First-principles data

r2SCAN+rVV10 run on amorphous Ti53Ta30Nb11Si6 oxide (remark: a learned potential made the glass) finished: Cahill-Pohl minimum thermal conductivity at 300 K = 0.97 W/m-K, Cahill–Pohl κ_min(T → ∞) = 1.1 W/m-K, longitudinal sound speed cL = 5.05 km s⁻¹, shear wave speed = 2.69 km s⁻¹
r2SCAN with HSE06's shift run on amorphous Ge₁₄Se₆₅S₂₁ (at.%) (remark: a learned potential made the glass; this method failed a lab check: Tauc gap, between like materials) finished: calculated Tauc optical gap = 1.800 eV
r2SCAN+rVV10 run on amorphous Si63B22Zn15 oxide (remark: a learned potential made the glass) finished: isochoric specific heat capacity from harmonic phonons at 100 K = 0.273 J/g·K, isochoric specific heat capacity from harmonic phonons at 150 K = 0.408 J/g·K, isochoric specific heat capacity from harmonic phonons at 200 K = 0.523 J/g·K, isochoric specific heat capacity from harmonic phonons at 250 K = 0.620 J/g·K, isochoric specific heat capacity from harmonic phonons at 300 K = 0.703 J/g·K, isochoric specific heat capacity from harmonic phonons at 400 K = 0.831 J/g·K
r2SCAN run on amorphous O₇₁.₄₃Nb₂₈.₅₇, Si-on-Nb substitution, mean over sites, Fermi level at the valence band's top, against Si and bcc Nb (remark: the same calculation in HSE06 failed its lab check; a learned potential made the glass) finished: E_form for charge state 0 = 2.58 eV, E_form for charge state -1 = 3.08 eV, E_form for charge state -2 = 6.29 eV, E_form for charge state -3 = 9.62 eV
r2SCAN+rVV10 run on amorphous Sb₂₂Te₇₈ (at.%) (remark: a learned potential made the glass) finished: isochoric specific heat capacity from harmonic phonons at 100 K = 0.170 J/g·K, isochoric specific heat capacity from harmonic phonons at 150 K = 0.184 J/g·K, isochoric specific heat capacity from harmonic phonons at 200 K = 0.189 J/g·K, isochoric specific heat capacity from harmonic phonons at 250 K = 0.192 J/g·K, isochoric specific heat capacity from harmonic phonons at 300 K = 0.194 J/g·K, isochoric specific heat capacity from harmonic phonons at 400 K = 0.195 J/g·K
HSE06 run on amorphous Al2O3, Te on Al's site (remark: this method missed its lab check; a learned potential made the glass) finished: standard deviation over sites of the vertical charge transition level above the VBM, charge +3 to +2 = 0.62 eV, standard deviation over sites of the vertical charge transition level above the VBM, charge +2 to +1 = 0.20 eV, standard deviation over sites of the vertical charge transition level above the VBM, charge 0 to +1 = 0.51 eV
r2SCAN run on amorphous N₅₇.₁₄Si₄₂.₈₆, Ta-on-Si substitution, mean over sites (remark: the same calculation in HSE06 failed its lab check in oxides; a learned potential made the glass) finished: (+1/0) donor level above the valence band = 1.81 eV, (0/−1) acceptor level above the valence band = 1.76 eV, (+1/−1) transition level above the valence band = 1.79 eV
r2SCAN run on amorphous W₄₀Ni₂₅Si₁₀P₂₅ (at.%) (remark: a learned potential made the glass; not converged) finished: Seebeck coefficient at 300 K = -1.9 μV/K
r2SCAN+rVV10 run on amorphous Al₂O₃–HfO₂ (75.4 mol% Al₂O₃, 24.6 mol% HfO₂) (remark: a learned potential made the glass) finished: volumetric mass density = 4.347 g/cm3, Young's modulus E = 164.464 GPa, average cation coordination number = 4.895, mean bond length = 1.866 angstrom, formation energy relative to the pure elements = -3.301 eV atom⁻¹
r2SCAN run on amorphous Al₂O₃–Y₂O₃–Ta₂O₅ (59 mol% Al₂O₃, 22 mol% Y₂O₃, 19 mol% Ta₂O₅) (remark: a learned potential made the glass) finished: εs = 13.138
r2SCAN+rVV10 run on amorphous Ta₂O₅–HfO₂–Nb₂O₅ (61.3 mol% Ta₂O₅, 31.9 mol% HfO₂, 6.7 mol% Nb₂O₅) (remark: a learned potential made the glass; this method failed its lab check; its conductivities tend to be low) finished: thermal conductivity (Allen-Feldman, 300 K) = 0.686 W/m-K, α(300 K) = 0.306 mm²/s
r2SCAN run on amorphous O₆₆.₆₇Zr₃₃.₃₃, Cl-on-O substitution, mean over sites, Fermi level at the valence band's top, against Cl2 molecules and O2 molecules (remark: the same calculation in HSE06 failed its lab check; a learned potential made the glass) finished: E_form for charge state +1 = -0.01 eV, E_form for charge state 0 = 3.60 eV, E_form for charge state -1 = 7.36 eV
r2SCAN+rVV10 run on amorphous Sb34As22Se44 (remark: a learned potential made the glass) finished: mean Born effective charge of arsenic = 0.05 e, mean Born effective charge of antimony = 2.67 e, mean Born effective charge of selenium = -2.09 e
r2SCAN+rVV10 run on amorphous Ge₂₄Te₂₁Se₅₅ (at.%) (remark: a learned potential made the glass) finished: ε(0) = 11.2
r2SCAN+rVV10 run on amorphous Ge₁₆Sb₁₃Se₇₁ (at.%) (remark: a learned potential made the glass; its conductivities tend to be high) finished: Cahill-Pohl minimum thermal conductivity at 300 K = 0.25 W/m-K, Cahill–Pohl κ_min(T → ∞) = 0.25 W/m-K, longitudinal sound speed cL = 2.17 km s⁻¹, shear wave speed = 1.15 km s⁻¹
r2SCAN+rVV10 run on amorphous SiO₂–HfO₂–Al₂O₃ (44.3 mol% SiO₂, 42 mol% HfO₂, 13.6 mol% Al₂O₃) (remark: a learned potential made the glass) finished: density d = 5.01 g/cm3